DFT results

When a Zn atom (neighbours O at 1.94, 2.03, 2.05 and 2.18 Å; nearest metal Zn at 2.94 Å; 5.17 Å from the defect) at an O vacancy holding one H (charge 0; as H on metal; the missing O was bonded to 2 Ga and 1 Zn; nearest metals Ga at 1.8 Å, Ga at 1.8 Å, Zn at 1.9 Å, Zn at 3.3 Å and Zn at 3.4 Å) in amorphous gallium-zinc oxide (1:5 Ga:Zn) is calculated with HSE06 on r2SCAN geometries (remark: a learned potential made the glass; it may ionize in a larger cell; this form is never the stable one in HSE06), the s-orbital spin population in the atom's PAW sphere is 0.002 electrons, the p component of the local spin magnetization in the PAW sphere is 0.002 electrons and the nd↑ − nd↓ in the atom's PAW sphere is 0.002 electrons.

When an H atom (neighbours Zn at 1.73 Å (which has 3 O), In at 2.06 Å (5 O); nearest O at 2.51 and 2.67 Å) at an O vacancy holding one H (charge 0; as H on metal; the missing O was bonded to 2 In and 2 Zn; nearest metals Zn at 1.9 Å, In at 2.0 Å, In at 2.0 Å, Zn at 2.3 Å and Zn at 3.1 Å) in amorphous oxide with a metal composition of In:Ga:Zn = 5:1:6 is calculated with LAK on r2SCAN geometries (remark: a learned potential made the glass; it may ionize in a larger cell; this form is never the stable one in HSE06), the s-orbital spin population in the atom's PAW sphere is 0.023 electrons.

When an O atom (neighbours Zn at 1.96 Å (which has 4 O), In at 2.11 Å (5 O), In at 2.20 Å (4 O), In at 2.27 Å (6 O); 2.42 Å from the defect) at an O vacancy with one H 2.6 Å away (charge 0; as H on metal; the missing O was bonded to 3 In; the metals nearest to the vacant site are In at 2.0 Å, In at 2.1 Å, In at 2.3 Å, Zn at 3.3 Å and Zn at 3.3 Å) in amorphous indium-zinc oxide (5:1 In:Zn) is calculated with HSE06 on r2SCAN geometries (remark: a learned potential made the glass; it may ionize in a larger cell; this form is never the stable one in HSE06), the s-orbital spin population in the atom's PAW sphere is 0.012 electrons and the p component of the local spin magnetization in the PAW sphere is 0.067 electrons.

We ran LAK on r2SCAN geometries on an O atom (neighbours Zn at 1.97 Å (which has 4 O), Zn at 1.99 Å (4 O), In at 2.16 Å (4 O), Zn at 2.24 Å (4 O); 4.4 Å from the defect) at an O vacancy holding one H (charge 0; as H on metal; the missing O was bonded to 1 In and 2 Ga; nearest metals Ga at 1.7 Å, Ga at 1.7 Å, Zn at 2.9 Å, In at 3.4 Å and Zn at 3.5 Å) in amorphous InGaZnO4 cooled from the melt at 270 K/ps (remark: a learned potential made the glass; this form is never the stable one in HSE06) and found that its s-orbital spin population in the atom's PAW sphere is 0.008 electrons and its p component of the local spin magnetization in the PAW sphere is 0.098 electrons.

We ran HSE06 on r2SCAN geometries on a Zn atom (neighbours O at 1.95, 1.96, 1.99 and 2.05 Å; nearest metal Zn at 2.82 Å; 4.84 Å from the defect) at an O vacancy with one H 3.3 Å away (charge 0; as H on metal; the missing O was bonded to 4 Zn; the metals nearest to the vacant site are In at 1.8 Å, Zn at 2.0 Å, Zn at 2.1 Å, In at 2.5 Å and Zn at 3.4 Å) in amorphous indium-zinc oxide (1:5 In:Zn) (remark: a learned potential made the glass; it may ionize in a larger cell; this form is never the stable one in HSE06) and found that its s-orbital spin population in the atom's PAW sphere is 0.003 electrons, its p component of the local spin magnetization in the PAW sphere is 0.003 electrons and its nd↑ − nd↓ in the atom's PAW sphere is 0.001 electrons.

When an H atom (neighbours Ga at 1.55 Å (which has 3 O), Zn at 1.98 Å (4 O); nearest O at 2.41 and 2.62 Å) at an O vacancy with one H 2.1 Å away (charge 0; as H on metal; the missing O was bonded to 2 In, 1 Ga and 1 Zn; the metals nearest to the vacant site are In at 1.7 Å, In at 1.8 Å, Ga at 2.5 Å, Zn at 2.6 Å and Zn at 3.2 Å) in amorphous In-Ga-Zn oxide (In:Ga:Zn = 2:1:3) is calculated with HSE06 on r2SCAN geometries (remark: a learned potential made the glass; this form is never the stable one in HSE06), the s-orbital spin population in the atom's PAW sphere is 0.009 electrons.

When an O atom (neighbours Ga at 1.86 Å (which has 4 O), Ga at 1.93 Å (3 O), Ga at 1.94 Å (5 O); 2.71 Å from the defect) at an O vacancy holding one H (charge 0; as H on metal; the missing O was bonded to 2 Ga and 1 Zn; nearest metals Ga at 1.6 Å, Zn at 2.1 Å, Ga at 2.8 Å, Ga at 3.1 Å and Ga at 3.2 Å) in amorphous Ga-Zn oxide (Ga:Zn = 5:1) is calculated with HSE06 on r2SCAN geometries (remark: a learned potential made the glass; this form is never the stable one in HSE06), the s-orbital spin population in the atom's PAW sphere is 0.012 electrons and the p component of the local spin magnetization in the PAW sphere is 0.058 electrons.

When an O atom (neighbours Ga at 1.86 Å (which has 4 O), Zn at 2.08 Å (4 O), In at 2.22 Å (4 O), In at 2.31 Å (6 O); 4.06 Å from the defect) at an O vacancy holding one H (charge 0; as H on metal; the missing O was bonded to 1 In and 3 Zn; nearest metals Zn at 1.8 Å, Zn at 2.3 Å, Zn at 2.3 Å, In at 3.1 Å and Zn at 3.6 Å) in amorphous oxide with a metal composition of In:Ga:Zn = 2:1:2 is calculated with HSE06 on r2SCAN geometries (remark: a learned potential made the glass; this form is never the stable one in HSE06), the s-orbital spin population in the atom's PAW sphere is 0.005 electrons and the p component of the local spin magnetization in the PAW sphere is 0.051 electrons.

We ran r2SCAN on an O atom (neighbours Zn at 1.98 Å (which has 4 O), Zn at 2.03 Å (4 O), In at 2.10 Å (3 O), In at 2.17 Å (4 O); 2.88 Å from the defect) at an O vacancy holding one H (charge 0; as H on metal; the missing O was bonded to 2 In and 1 Zn; nearest metals Zn at 1.8 Å, In at 1.8 Å, In at 3.3 Å, Ga at 3.5 Å and In at 3.5 Å) in amorphous oxide with a metal composition of In:Ga:Zn = 4:2:3 (remark: a learned potential made the glass; it may ionize in a larger cell; this form is never the stable one in HSE06) and found that its s-orbital spin population in the atom's PAW sphere is 0.008 electrons and its p component of the local spin magnetization in the PAW sphere is 0.062 electrons.

We ran LAK on r2SCAN geometries on an O atom (neighbours Zn at 1.91 Å (which has 4 O), Zn at 1.92 Å (4 O), Zn at 1.94 Å (3 O); 2.69 Å from the defect) at an O vacancy with one H 3.4 Å away (charge 0; as H on metal; the missing O was bonded to 1 In, 2 Ga and 1 Zn; the metals nearest to the vacant site are In at 1.8 Å, Zn at 2.0 Å, Ga at 2.5 Å, Ga at 3.2 Å and Ga at 3.3 Å) in amorphous oxide with a metal composition of In:Ga:Zn = 1:2:1 (remark: a learned potential made the glass; this form is never the stable one in HSE06) and found that its s-orbital spin population in the atom's PAW sphere is 0.006 electrons and its p component of the local spin magnetization in the PAW sphere is 0.061 electrons.

We ran r2SCAN on an O atom (neighbours Ga at 1.83 Å (which has 3 O), Ga at 1.95 Å (5 O), In at 2.23 Å (6 O); 2.86 Å from the defect) at an O vacancy (charge +1; the missing O was bonded to 2 In and 1 Ga; nearest metals Ga at 1.8 Å, In at 2.1 Å, In at 2.3 Å, In at 3.2 Å and Ga at 3.3 Å) in amorphous In-Ga oxide (In:Ga = 2:1) (remark: a learned potential made the glass; the structure isn't a minimum in HSE06; it may ionize in a larger cell; this form is never the stable one in HSE06) and found that its s-orbital spin population in the atom's PAW sphere is 0.007 electrons and its p component of the local spin magnetization in the PAW sphere is 0.051 electrons.

When a Ga atom (neighbours O at 1.86, 1.89, 1.93 and 2.17 Å; H at 1.65 Å; nearest metal Ga at 3.16 Å; 1.65 Å from the defect) at an O vacancy holding one H (charge 0; as H on metal; the missing O was bonded to 2 In and 2 Ga; nearest metals Ga at 2.0 Å, Ga at 2.0 Å, In at 2.5 Å, In at 2.5 Å and In at 3.5 Å) in amorphous In-Ga-Zn oxide (In:Ga:Zn = 2:3:1) is calculated with r2SCAN (remark: a learned potential made the glass; this form is never the stable one in HSE06), the s-orbital spin population in the atom's PAW sphere is 0.016 electrons, the p component of the local spin magnetization in the PAW sphere is 0.020 electrons and the nd↑ − nd↓ in the atom's PAW sphere is 0.003 electrons.